DFT results

[r²SCAN+rVV10] zinc-blende-type GaN alloyed with Be and Ti at cation fractions of 4.17% and 4.17%, respectively, 0 GPa, Ga₄₄Be₂Ti₂N₄₈ quasirandom supercell, single configuration (remark: not checked against measurements): energy difference from the wurtzite phase, E − E_wurtzite = 21.6 meV per formula unit